First-principles data

At the r2SCAN level, the (v_Ge–H_i) defect complex in Ge-I (energetically preferred configuration in each charge state) shows a defect relaxation volume for q = 0 of -9.3 Å3, a biaxial strain coefficient of the defect formation energy ((001) plane, tensile positive), lowest value over all orientations, charge state 0 of 26 meV/%, a largest (most positive or least negative) strain derivative of the formation energy among defect orientations, (001) biaxial tension, q = 0 of 109 meV/%, a rate of change of the formation energy with uniaxial-stress tensile strain along [110], q = 0, lowest value over orientations of -12 meV/% and a strain derivative of the defect formation energy for uniaxial stress along [110] (tensile strain positive), charge state 0, maximum over defect orientations of 120 meV/%.
According to HSE06, the (Al_Zn–v_Zn) defect complex in zinc-blende ZnS in #216 (most stable configuration on the diffusion path) (remark: not checked against measurements) has a relaxation volume for q = -1, EF at the VBM of -8.5 Å3 and a trace of the relaxation volume tensor for q = -1, EF at the CBM of -18.6 Å3.